Calculated properties

Calculations on ordered AlAs0.5Sb0.5 (No. 160) with PET-OMAD-S (machine-learned potential) (remark: without LO-TO splitting) yield an ω_max(Γ) of 350 1/cm.
With GGA-PBE, we obtain for SnHfPb2O6 (No. 123) an electron effective mass m* of 0.31 m0.